Calculated properties

yttrium and vanadium co-doped ZrO2, monoclinic P21/c polymorph, 9.38% and 9.38% of cation sites respectively, stress-free, one quasi-random Zr26Y3V3O64 cell | DFT-LDA (remark: not checked against measurements; the polar phase is strongly distorted) | ΔE vs. Pca2_1: -11.5 meV per formula unit
bond-breaking step HCHO* → CH2* + oxygen adatom on ruthenium (0001) with a preadsorbed CH3 density of 5.9 nm⁻², 1.02 nm² cell | harmonic transition-state theory on r2SCAN+rVV10//rev-vdW-DF2 (remark: the same calculation in rev-vdW-DF2 missed its lab check on clean surfaces' barriers) | 200 °C forward rate constant, log10(k/s⁻¹): 3.6 | 300 °C forward rate constant, log10(k/s⁻¹): 5.3 | 400 °C forward rate constant, log10(k/s⁻¹): 6.6 | log₁₀(k_−1/s⁻¹), reverse step, per site with θ = 1 for each reacting adsorbate, T = 300 °C: -4.4
InGaZnO4 with an amorphous structure, In atom (bonded to 4 O; to 6 O without the defect; 2.84 Å from the defect) at interstitial H (charge +1; as a hydroxyl; nearest metals Ga at 2.5 Å, Ga at 2.5 Å, In at 2.8 Å, In at 2.8 Å and Ga at 3.2 Å) | r²SCAN (remark: such values missed their lab check, which had only other elements; a learned potential made the glass; includes a lasting rearrangement of the glass) | indium-115 quadrupolar coupling C_Q: -431 MHz | EFG tensor asymmetry: 0.24
Ga-Zn-O in the amorphous phase (Ga:Zn at. ratio 2:1), Ga atom (bonded to 4 O; 3.59 Å from the defect) at an O vacancy holding two H (charge +2; as one H on metal and a hydroxyl; the missing O was bonded to 2 Ga and 1 Zn; nearest metals Ga at 1.8 Å, Ga at 1.9 Å, Zn at 3.2 Å, Ga at 3.4 Å and Ga at 3.5 Å) | r²SCAN (remark: not checked against measurements; a learned potential made the glass; without the cell's charged background, about 0.2 eV higher per unit of positive charge; with the core hole its sign may differ) | Ga 1s XPS binding energy shift (initial-state approximation) referenced to the mean of all Ga sites in the defect-free film: -0.20 eV | Ga 1s binding energy shift in the initial-state approximation, relative to the same atom without the defect: -0.05 eV
β-Ga2O3, substitutional Br impurity at the O site, threefold (two octahedral Ga neighbors) O site, charge +1, no free-carrier scattering, 1e20 defects/cm³, averaged over directions | PBEsol (partly with r2SCAN force constants) + T-matrix and Boltzmann transport (remark: the same calculation in r2SCAN missed its lab check on dopants that give free carriers; the defect's scattering is probably a little low) | lattice thermal conductivity at 300 K with defect scattering from force-constant changes only: 14.3 W m⁻¹ K⁻¹
the reaction Sc(N(CH3)2)3* → Sc(N(CH3)2)2* + N(CH3)2* on Al/Sc-terminated Al3Sc(111) precovered with 3.4 CH3CH(CH2)CH3 per nm², 2.03 nm² cell | RPBE//rev-vdW-DF2 (remark: the saddle has no imaginary mode on a rigid slab) | transition-state level on the energy profile, with the gas-phase reactant as zero: 4.42 eV
the reaction SiH3N(CH3)2* → N(CH3)2* + SiH3* on Ru/Si-terminated CsCl-type RuSi(110) precovered with 7.2 Cl per nm², 0.97 nm² cell | optB88-vdW//rev-vdW-DF2 (remark: the same calculation in rev-vdW-DF2 missed its lab check on clean surfaces' barriers; the barrier may be too high, as the path starts above the reactants' lowest state; the layer rearranges into a higher form than its reference, and a lower one may exist; only an estimate, as no saddle converged) | transition-state level on the energy profile, with the gas-phase reactant as zero: 1.71 eV | TS energy shift, covered minus clean surface, gas-referenced: 2.63 eV
6-layer MoS2 stacked AbA BcB AbA CaC AbA BcB from bottom to top, sites lettered from the bottom, anions in capitals | r2SCAN+rVV10 (remark: not checked against measurements) | VBM weight on layer 6 from the bottom: 2 % | EC(K) − E_vac,top: -4.499 eV | layer-resolved CBM weight (layer 1, numbered bottom to top): 0.00 % | layer-resolved CBM weight (layer 2, numbered bottom to top): 0.00 % | layer-resolved CBM weight (layer 3, numbered bottom to top): 0.00 % | layer-resolved CBM weight (layer 4, numbered bottom to top): 100 %
an As dangling bond (backed by one Al, one Ga and one In) with added O near the interface of Al2O3 on As-terminated In0.5Ga0.5As(001), 0.8 Å into the In0.5Ga0.5As from interface 2, the lower As-terminated (001) face of In0.5Ga0.5As against Al2O3 | HSE (remark: one site in one model; the carrier is trapped on other atoms nearby; the site was built around H, so may be tight; a lower structure may be missing; the passivant also bonds to other atoms; not checked against measurements) | energy released on binding a free O atom, with the defect in charge state 0 both before and after: 5.90 eV
CuAl2 (I4/mcm), randomly placed Si atoms on Al sites, 2.9 per 100 lattice sites, or 4% of the Al sites, atoms at rest, averaged over directions | LDA + Kubo-Greenwood on PBEsol geometries (remark: may be somewhat high, as the method gives the perfect crystal a resistivity too) | residual resistivity ρ0: 4.2 μΩ-cm | specific residual resistivity of the defects ρ0/c: 1.5 μΩ cm per % of sites
In-Ga-O in the amorphous phase (In:Ga at. ratio 2:1), O atom (bonded to 3 In and 1 Ga at 1.93 to 2.44 Å), defect-free, quenched sample 6 | HSE06 on r2SCAN geometries (remark: such values missed their lab check; a learned potential made the glass) | ¹⁷O quadrupolar coupling constant C_Q: 2.21 MHz
gaseous Ti(OMe)4(OMe2), name: (dimethyl ether)tetramethoxotitanium | ωB97X-D3(BJ) | Ti partial atomic charge (Hirshfeld): 0.60 e | lowest charge on any coordinated methoxy group from Hirshfeld population analysis: -0.21 e | most positive Hirshfeld fragment charge of a methoxo (OCH₃) ligand: -0.17 e | Hirshfeld group charge of the Me2O ligand: 0.17 e
GaAs(100)-(2×2), ending in As-S pairs, recoil ejection of Ga from the surface, kick along the outward normal to the Ga atom, which has 3 Ga-As and 1 Ga-S bonds to the surface and lies 1.50 Å below the highest atom, 1.28 nm² cell at 0 K, one trajectory after a recoil of 9.38 eV | r2SCAN molecular dynamics | local magnetic moment in the atomic spheres of the Ga at 10.19 fs: 0.00 μB | local magnetic moment in the atomic spheres of the Ga at 21.97 fs: 0.00 μB | local magnetic moment in the atomic spheres of the Ga at 35.38 fs: 0.14 μB | local magnetic moment in the atomic spheres of the Ga at 47.48 fs: 0.18 μB | local magnetic moment in the atomic spheres of the Ga at 62.59 fs: 0.05 μB | local magnetic moment in the atomic spheres of the Ga at 78.1 fs: 0.02 μB
inward diffusion of N at the Al-terminated NiAl(100) surface, 1.5 N atoms/nm², from its most stable site on the surface to that up to 2.15 Å deep | r2SCAN+rVV10 on rescaled rev-vdW-DF2 geometries (remark: not checked against measurements) | overall activation energy (no ZPE): 2.63 eV
θ-TaN(0001), with a full layer of NH in the places of the next N, band of the bend of NH bonded to three Ta (the 3rd highest in wavenumber of 3 such; 11 modes per cell), 0.9 nm² cell | r2SCAN+rVV10 (remark: not checked against measurements; an idealized termination) | integrated IR absorption intensity per cell, polarised along the surface normal: 0.0 km/mol
Tl-doped Si3Ge (P-4m2, 6.25% of Ge sites substituted, 7.5×10²⁰ cm⁻³), ordered alloy, periodic array of neutral dopants, at the undoped r2SCAN lattice, no spin-orbit coupling | TASK on r2SCAN geometries (remark: the same calculation in HSE06 missed its lab check) | hole optical mass: 0.326 m₀ | unscreened free-carrier plasma energy: 1.79 eV
reaction Ru(acac)3* → Ru(CH3C(O)CC(CH3)O)(acac)2* + H* on Al-terminated RuAl(100) precovered with 11.2 H per nm², 1.61 nm² cell, acac: acetylacetonate | harmonic transition-state theory on RPBE//rev-vdW-DF2 (remark: the barrier may be far too high, as the path may not begin at the reactant's lowest pose; may be too fast, as any rise to the separated fragments isn't counted) | 200 °C forward rate constant, log10(k/s⁻¹): -25.8 | 300 °C forward rate constant, log10(k/s⁻¹): -19.4 | 400 °C forward rate constant, log10(k/s⁻¹): -14.9
interstitial H in amorphous In2O3 (in cells of 150 atoms), 150-atom sample no. 4, Fermi level at the conduction band minimum, against ½H2 | DD-PBE0 (remark: a learned potential made the glass; not checked against measurements; includes a lasting rearrangement of the glass) | lowest formation energy over all sites for a hydroxyl next to two trapped electrons at charge -1: -0.04 eV
diamond cubic Si (Fd-3m), Li-Au pair (Li_i–Au_Si), charge +1, spin 3/2, about C3v symmetry, nucleus: Si with 3 Si at 2.35 to 2.38 Å, 1 Au at 2.47 Å and 1 Li at 2.77 Å, 2.47 Å from the atom with the most spin, mean of 3 alike | DD-PBE0 on HSE06 geometries (remark: the ground state is unsure; the isotropic part lacks core polarization) | ²⁹Si isotropic hyperfine coupling constant: -25.4 MHz | axial component b of the ²⁹Si hyperfine tensor (A∥ = a + 2b): -9.27 MHz
free-standing (101) slab of tetragonal (P42/nmc) Hf0.5Zr0.5O2 with 6 cation layers, indexed on a 3.6 × 3.6 × 5.2 Å cell, Hf and Zr in alternate planes, bare, doped with 1 Ca for Hf and 1 O vacancy per 45 Å² cell, dopants in the outermost cation layer | LDA on r2SCAN+rVV10 geometries (remark: not checked against measurements; the doped film is only metastable) | dopant solution energy per Ca atom, rock-salt CaO consumed and monoclinic HfO2 released: -1.388 eV per Ca | vacuum-level step change ΔΔE_vac (doped minus undoped, dopant side minus opposite side): -0.49 eV
Ge (Fd-3m), S dopant on the Ge lattice site at the Shockley partial with 90° between its line and Burgers vector, Burgers vector 1/6⟨112⟩, line along ⟨110⟩, glide plane (111), core structure: glide set, with the double-period reconstruction, one defect per 16.1 Å of line | r²SCAN (remark: not checked against measurements) | charge transition level ε(+2/+1) in the bulk, relative to the VBM: 0.09 eV | charge transition level ε(+1/0) in the bulk, relative to the VBM: 0.31 eV
elementary step CCHCH2CHCCHCH2CO* + O* → CCHCH2CHCCHCHCO* + OH* on Pt(111) | optB88-vdW//rev-vdW-DF2 (remark: not checked against measurements) | reaction energy relative to isolated adsorbed species, without coadsorbate interactions: -0.10 eV
B3-type GaN with cation-site occupancies of 4.17% Be and 4.17% Ge, stress-free, one quasi-random Ga44Be2Ge2N48 cell | r2SCAN+rVV10 | mean Bader charge on Ga atoms: 1.65 e | mean Bader charge on Ge atoms: 2.06 e | mean Bader charge on Be atoms: 1.73 e | mean Bader charge on N atoms: -1.67 e
O3 adsorbed on bare GaSb(110), coverage 0.63 per nm², intact | rev-vdW-DF2//r2SCAN+rVV10 (remark: the same calculation in r2SCAN+rVV10 missed its lab check; at best metastable, as a reacted form is lower in r2SCAN+rVV10; a bond of the surface opens) | ΔE_ads (negative means binding): -2.40 eV
N on Si's site near the interface of pseudomorphic Si0.75Ge0.25 on Si(001), 3.7 Å into the Si from interface 1, at a site bonded to 4 Si, Fermi level at the VBM of Si0.75Ge0.25, against N2 molecules and Si | HISS (remark: one site in one model; not checked against measurements) | E_f (q = +1): 1.66 eV | E_f (q = 0): 1.85 eV | E_f (q = -1): 2.76 eV
dissociation of adsorbed SiH3CH3 into SiH2CH3* and H* on Si-terminated CoSi2(111) bearing 0.7 ⁱPr-DAD per nm², 1.49 nm² cell, iPr-dad: 1,4-diisopropyl-1,4-diazabutadiene | harmonic transition-state theory on r2SCAN+rVV10//rev-vdW-DF2 (remark: the same calculation in rev-vdW-DF2 missed its lab check on clean surfaces' barriers; any barrier to entering the layer is left out; DFT didn't follow the whole path; an earlier saddle may be higher) | log10(sr) at 300 °C, with sr the reactive sticking coefficient without blocking by the layer: 0.0
gas-phase ion-pair formation e⁻ + Te(SMe)2 → Te(SMe)⁻ + SMe⁺ (rearranged) + e⁻ | PBE0-D3(BJ)//ωB97X-D3(BJ) (remark: not checked against measurements) | thermodynamic energy threshold E_thr at 0 K: 8.28 eV
In-Ga-O in the amorphous phase (In:Ga at. ratio 1:5), Ga atom (with a share of the trapped electrons; neighbours O at 1.90, 1.96 and 2.08 Å; nearest metal In at 2.66 Å; 1.69 Å from the defect) at an O vacancy holding one H (charge -1; as H on metal; the missing O was bonded to 1 In and 2 Ga; nearest metals Ga at 1.7 Å, In at 1.9 Å, Ga at 2.1 Å, Ga at 3.1 Å and Ga at 3.6 Å) | HSE06 on r2SCAN geometries (remark: such values missed their lab check; a learned potential made the glass; metals trap two of the electrons, and in HSE06 such forms are almost never as stable as charge +1) | NQCC C_Q for Ga-71: -38.6 MHz | EFG tensor asymmetry: 0.43
N on O's site with added H near the interface of amorphous Al2O3 on amorphous InGa3Zn2O8, 0.2 Å into the amorphous InGa3Zn2O8 from interface 1 | HSE (remark: one site in one model; a nearby site is lower; a lower state of another sort isn't counted; includes a wider rearrangement of the stack; the passivant doesn't stay bonded at the defect; its depth differs with its charge; not checked against measurements) | energy released on binding a free H atom, with the defect in charge state +3 both before and after: 3.68 eV
amorphous In-Ga-Zn-O (In:Ga:Zn = 1:3:6), In atom (bonded to 6 O; 2.98 Å from the defect) at interstitial H (charge -1; as a hydroxyl; nearest metals Ga at 2.5 Å, Zn at 2.5 Å, In at 3.0 Å, In at 3.0 Å and Ga at 3.0 Å) | HSE06 on r2SCAN geometries (remark: such values missed their lab check, which had only other elements; a learned potential made the glass; it may ionize in a larger cell; metals trap two of the electrons, and in HSE06 such forms are almost never as stable as charge +1) | indium-115 quadrupolar coupling C_Q: 162 MHz
intermediate of the gas-phase silylation Ir(EtCp)(CO)2 + SiH4 → Ir(SiH3)(CO)2 + EtCpH, singlet, whose only reacting bonds are the old Ir-C and the new Ir-Si; EtCpH: 1-ethylcyclopentadiene | ωB97X-D3(BJ) | Ir-C internuclear distance for the bond broken in going from reactants to products: 2.19 Å | Mayer bond index of the Ir-C bond that the reaction cleaves: 1.12 | H-Si internuclear distance for the bond broken in going from reactants to products: 2.55 Å | Mayer bond index of the H-Si bond that the reaction cleaves: 0.08 | Ir–Si distance (bond formed in the reaction): 2.33 Å | MBO of the Ir–Si bond that forms in the reaction: 0.94
monoclinic ZrO2, Y-Ti pair (Y_Zr–Ti_Zr), charge 0, spin 1/2, about C1 symmetry | HSE (remark: a lower, rearranged state exists) | spin population summed over all O atoms: 1.05 electrons | spin population summed over all Ti atoms: -0.02 electrons | spin population summed over all Y atoms: 0.00 electrons | spin population summed over all Zr atoms: -0.03 electrons